Simulation summary

## skutterudite Pt4BaGe12, Al substituting for Ge, 8.33% Al
HSE12s results
D(E) averaged from about 0.4 eV below to about 0.4 eV above E_F: 0.379 states/eV per atom

## tetragonal RhMo2Ta3 (P4/mmm), W substituting for Mo, 1 in 8
GGA-PBEsol results
D(E) averaged from about 0.4 eV below to about 0.4 eV above E_F: 0.651 states/eV per atom

## monoclinic AlCuAg2Te4 (C2)
r²SCAN results
D(E) averaged from about 0.4 eV below to about 0.4 eV above E_F: 0.557 states/eV per atom

## tetragonal Ga3LaMg4 (P4/mmm)
r²SCAN results
D(E) averaged from about 0.4 eV below to about 0.4 eV above E_F: 0.322 states/eV per atom

## TiNbC (R3m), neutral Ti interstitial, 24-atom cell
revTPSS results
D(E) averaged from about 0.4 eV below to about 0.4 eV above E_F: 0.619 states/eV per atom

## orthorhombic CoFeSi (Pnma), Ge substituting for Si, 1 in 8
HISS results
remark: doubtful: the cells may be in different spin or electronic states, so their differences needn't come from the stated change
D(E) averaged from about 0.4 eV below to about 0.4 eV above E_F: 0.145 states/eV per atom
spin polarisation of the electronic states near the Fermi level: 45.45 %
net magnetic moment of the simulation cell (spin only): 34 μ_B
largest on-site spin moment: 3.171 μ_B

## tetragonal NiRuCa2Ge2 (P-4m2), Co substituting for Ru, 1 in 4
r²SCAN results
D(E) averaged from about 0.4 eV below to about 0.4 eV above E_F: 0.564 states/eV per atom
spin polarisation of the electronic states near the Fermi level: 5.24 %
net magnetic moment of the simulation cell (spin only): 1.99 μ_B
largest on-site spin moment: 1.503 μ_B

## orthorhombic ZrClBr2 (Cmcm)
vdW-DF2 results
remark: doubtful: the cell's symmetry or starting geometry may have kept it from a lower structure
D(E) averaged from about 0.4 eV below to about 0.4 eV above E_F: 0.846 states/eV per atom

## hexagonal Ta3MgB8 (P6/mmm), Ca substituting for Mg, 1 in 4
GGA-PBEsol results
D(E) averaged from about 0.4 eV below to about 0.4 eV above E_F: 0.231 states/eV per atom

## tetragonal Ga4Co3Mn (P4/mmm), Ir substituting for Co (8-fold site), 1 in 12
r2SCAN+rVV10 results
remark: doubtful: the cells may be in different spin or electronic states, so their differences needn't come from the stated change
D(E) averaged from about 0.4 eV below to about 0.4 eV above E_F: 0.447 states/eV per atom
spin polarisation of the electronic states near the Fermi level: -5.59 %
net magnetic moment of the simulation cell (spin only): 16.07 μ_B

## rhombohedral Ga3ZnZr2 (R-3m), neutral O interstitial, 24-atom cell
r²SCAN results
D(E) averaged from about 0.4 eV below to about 0.4 eV above E_F: 0.394 states/eV per atom

## trigonal ordered Zr0.75Ti0.25Pd3 (P-3m1)
HISS results
D(E) averaged from about 0.4 eV below to about 0.4 eV above E_F: 0.176 states/eV per atom
excess enthalpy over a mechanical mixture of P63/mmc TiPd3 and P63/mmc ZrPd3: 5.736 meV/atom

## Ba2Cu4GeSb3 (P-4m2)
GGA-PBEsol results
D(E) averaged from about 0.4 eV below to about 0.4 eV above E_F: 0.341 states/eV per atom

## tetragonal InNb2Hf2 (I4/mmm)
WC results
D(E) averaged from about 0.4 eV below to about 0.4 eV above E_F: 0.901 states/eV per atom

## Y3BiTe2 (C2/m), Sc substituting for Y (site 2 of 2), 1 in 15
BEEF-vdW results
D(E) averaged from about 0.4 eV below to about 0.4 eV above E_F: 0.484 states/eV per atom

## tetragonal NbNa2F6 (P42/mnm), vanadium substituting for Nb, 1 in 4
r2SCAN+D3(BJ)-ATM results
remark: doubtful: the cell isn't fully relaxed
D(E) averaged from about 0.4 eV below to about 0.4 eV above E_F: 0.189 states/eV per atom
spin polarisation of the electronic states near the Fermi level: 10.79 %
net magnetic moment of the simulation cell (spin only): 0.826 μ_B
largest on-site spin moment: 1.456 μ_B

## 6R-TaSe2, Y substituting for Ta (site 1 of 2), 1 in 8
rVV10 results
remark: doubtful: the cells may differ in a second way, such as a distortion that only some of them made, so their differences needn't come from the stated change
D(E) averaged from about 0.4 eV below to about 0.4 eV above E_F: 0.495 states/eV per atom

## monoclinic ordered In0.75Ga0.25P0.5Sb0.5 (Pm)
HISS results
D(E) averaged from about 0.4 eV below to about 0.4 eV above E_F: 0.036 states/eV per atom

## tetragonal Bi3La7N2 (I4/mmm), neutral Bi-site vacancy (12-fold site), 24-atom cell
HISS results
D(E) averaged from about 0.4 eV below to about 0.4 eV above E_F: 0.686 states/eV per atom

## hexagonal Zr2N2Te (P63/mmc), As substituting for Te, 1 in 6
r2SCAN+rVV10 results
D(E) averaged from about 0.4 eV below to about 0.4 eV above E_F: 0.106 states/eV per atom

## VGa2O4 (Imma), neutral Ga vacancy (4-fold site), 28-atom cell
AM05 results
D(E) averaged from about 0.4 eV below to about 0.4 eV above E_F: 0.479 states/eV per atom
net magnetic moment of the simulation cell (spin only): 0.015 μ_B
largest on-site spin moment: 1.792 μ_B

## orthorhombic Ni2Co4Nb5Ti (Imm2)
GGA-PBEsol results
D(E) averaged from about 0.4 eV below to about 0.4 eV above E_F: 0.994 states/eV per atom

## TaNb3Ir5 (Imm2)
TM results
remark: doubtful: the cells may differ in a second way, such as a distortion that only some of them made, so their differences needn't come from the stated change
D(E) averaged from about 0.4 eV below to about 0.4 eV above E_F: 0.622 states/eV per atom

## IrGe4 (P3121), Re substituting for Ir, 1 in 6
N12 results
D(E) averaged from about 0.4 eV below to about 0.4 eV above E_F: 0.322 states/eV per atom